DFT results

1. (11-20)-oriented AlB3P2As2 surface (R3m), 5.1 Å slab: DFT (LDA) E_vac − E_F 5.59 eV